a-WO3 with 4.1 OH/nm² (W native oxide model), reaction O-H* + HfCl4 → O-HfCl3* + HCl at a full inhibitor layer of acetic acid (bound by AcOH + OH* → C2H3O2* + H2O; 3.4 per nm²), less one molecule per cell,, 1.46 nm² supercell, gas pressure 10 Pa by transition-state theory on optB88-vdW//r2SCAN+rVV10 (remark: not checked against measurements; one patch of a glass that a learned potential made; with estimated vibrations) -> log10 of the backward rate constant (s⁻¹) at 250 °C 12.5, base-10 logarithm of the reactive sticking coefficient, 250 °C -0.1
bare Au(111), ordered monolayer of the carboxylic acid C19H38O2 (R-COOH → RCOO* + ½ H2, R = octadecyl) by r2SCAN+rVV10 on rev-vdW-DF2 geometries (remark: not checked against measurements; without the herringbone reconstruction; a small difference, which magnifies errors) -> energy change per molecule added on taking the packing density from 3.92 to 4.58 per nm² (negative if energy is released) -1.1 eV, energy change per molecule added on taking the packing density from 4.58 to 5.49 per nm² (negative if energy is released) -2.0 eV
3-atom Ta cluster on the bare GaAs(110) surface, most stable structure found, including reactions with the surface by GGA-PBEsol (remark: the same calculation in r2SCAN+rVV10 missed its lab check; may include a change of the surface itself; it reacts with the surface, and a lower structure may well be missing) -> energy gain per atom on clustering of isolated adatoms (positive if clustering is favorable) 1.40 eV, excess energy per atom relative to the bulk metal 1.52 eV, E_b/n relative to isolated gas-phase atoms (positive = bound) 7.41 eV
unsupported (001) thin film of β-phase (C2/m) Ga2O3 with a thickness of 6 cation layers, indexed on a 12.2 × 3.0 × 5.8 Å cell, 2×1 cell, with 1 × (3 O replaced by 2 N) on each face per 37 Å² cell by r2SCAN+rVV10 (remark: not checked against measurements) -> ⟨q_Bader⟩ of cations in cation layer 1 (surface layer = 1, average of both faces) 1.76 e, ⟨q_Bader⟩ of cations in cation layer 2 (surface layer = 1, average of both faces) 1.92 e, ⟨q_Bader⟩ of cations in cation layer 3 (surface layer = 1, average of both faces) 1.95 e
[InCl2(H2O)4]⁺(aq) → [InCl2(H2O)3]⁺(aq) step (octahedral → TBP, both in the singlet state), balanced with H2O(l) by ωB97M-V/SMD//B3LYP-D4 with no outer waters (remark: not checked against measurements) -> standard ΔG at 25 °C 22.5 kJ/mol
diamond cubic Si (Fd-3m), S on Si's site next to interstitial Cl, charge 0, spin 1/2, about Cs symmetry, nucleus: Si with 4 Si at 2.35 to 2.36 Å, 3.4 Å from the atom with the most spin by DD-PBE0 on HSE06 geometries (remark: the isotropic part lacks core polarization) -> ²⁹Si a_iso -29.8 MHz, b(²⁹Si) (A∥ = a + 2b) 1.17 MHz
amorphous In-Ga-Zn oxide (In:Ga:Zn = 3:1:1), O atom (neighbours In at 2.15 Å (which has 5 O), In at 2.25 Å (6 O), In at 2.27 Å (6 O), In at 2.52 Å (6 O); 2.76 Å from the defect) at interstitial H (charge -1; as H on metal; nearest metals Zn at 1.7 Å, In at 1.9 Å, In at 3.0 Å, In at 3.3 Å and Ga at 3.4 Å) by r²SCAN (remark: such values missed their lab check; a learned potential made the glass; usually not the lowest form at this charge) -> ¹⁷O quadrupolar coupling constant C_Q 3.23 MHz, electric-field-gradient (EFG) asymmetry η 0.30
near-surface diffusion of atomic S into the Ir(111) slab, sulfur coverage 1.7 nm⁻², from the most favorable site on the surface to the most favorable one at most 2.15 Å beneath it by BEEF-vdW on rescaled rev-vdW-DF2 geometries (remark: not checked against measurements) -> overall energy barrier without zero-point correction 4.07 eV
gaseous AsOF⁻, doublet, anion of: fluorooxoarsenic by ωB97X-D3(BJ) -> zero-point vibrational energy (ZPVE) 0.106 eV
rhodium cluster (n = 6) on a bare monoclinic-phase HfO2(-111) substrate, lowest-energy isomer identified, without surface reaction by rev-vdW-DF2 (remark: the same calculation in r2SCAN+rVV10 missed its lab check; rests on an intact structure that is metastable against reacting with the surface) -> energy gain per atom on clustering of isolated adatoms (positive if clustering is favorable) 1.35 eV, detachment energy of one atom to an isolated adatom 1.51 eV
amorphous SiO2 surface with an OH density of 4.1 nm⁻², reaction O-H* + Mo(MeCp)(CO)2(NO) → O-Mo(CO)2(NO)* + MeCpH (Mo(MeCp)(CO)2(NO) = dicarbonyl(methylcyclopentadienyl)(nitrosyl)molybdenum), supercell area of 1.45 nm² by ωB97M-V//r2SCAN+rVV10 (remark: r2SCAN+rVV10 missed its lab check on barriers; one patch of a glass that a learned potential made; the slab has a lower form) -> activation barrier from the adsorbed state 2.08 eV, transition-state energy relative to the separated reactants 0.74 eV
bare RuAl(110), O atom (bonded to S, and to Al of the surface) of intact adsorbed SO2, coverage 1.00 per nm² by RPBE ΔSCF on r2SCAN+rVV10 geometries (remark: not checked against measurements) -> O 1s core-electron binding energy shift (ΔCEBE) relative to O bound to S in an isolated SO2 molecule once the adsorbate-free substrate's work function is added -4.96 eV